GaNbSi (113) [Fdd2, orthorhombic]
functional: r2SCAN
surface energy γ: 1.88 J/m^2

GaCdHg2CuTe5 (150) [C2221, orthorhombic]
functional: r²SCAN+rVV10
surface energy γ: 0.36 J/m^2

Nb3TaB4O16 (112) [P-4m2, tetragonal]
functional: r2SCAN
surface energy γ: 1.00 J/m^2

ReSi [P-6m2], (11-21) surface
functional: r2SCAN
surface energy γ: 2.42 J/m^2

CoGa [P-31m], (0001) surface
functional: r2SCAN
surface energy γ: 1.69 J/m^2

CdMg4Se5 (11-20) [P3m1, trigonal]
functional: r²SCAN+rVV10
surface energy γ: 0.57 J/m^2

In2NbZr2Ca (001) [P4/mmm, tetragonal]
functional: PBEsol
surface energy γ: 0.98 J/m^2

ScSbS3 (01-15) [R3c, rhombohedral]
functional: r2SCAN
surface energy γ: 0.42 J/m^2

Pb3Ba2O8 (100) [C2/m, monoclinic]
functional: r2SCAN
surface energy γ: 0.61 J/m^2

RaZrSe3 [P63/mmc], (10-10) surface
functional: r²SCAN+rVV10
surface energy γ: 0.38 J/m^2

VSi2 [F222], (011) surface
functional: r2SCAN
surface energy γ: 2.24 J/m^2

Si3As4O12 (11-23) [R3c, rhombohedral]
functional: r²SCAN+rVV10
remark: may be polar
surface energy γ: 0.56 J/m^2

Sr8Zr3TiGe4O24 [Pm-3m], (100) surface
functional: r2SCAN
surface energy γ: 1.20 J/m^2

V3Ta2Si (10-11) [P63/mmc, hexagonal]
functional: r2SCAN
surface energy γ: 2.79 J/m^2

TiMg2B6 (311) [Pbam, orthorhombic]
functional: r2SCAN
surface energy γ: 2.00 J/m^2

AlGa2Li (221) [P4/mmm, tetragonal]
functional: r2SCAN
surface energy γ: 0.74 J/m^2